First-principles data

crystal & space group & case & functional & mean radial displacement of the defect's first coordination shell (positive outward) [Å] & largest displacement of a host atom [Å] \\
\hline
monoclinic MgZn7S5Se3 & Cm & neutral S vacancy defect (VS) (site 5 of 5), 32-atom simulation cell & r2SCAN meta-GGA & -0.258 & 0.536 \\
HfMnPd6 & P4/mmm & neutral Pd-on-Mn antisite, 32-atom cell & r2SCAN meta-GGA & 0.009 & 0.011 \\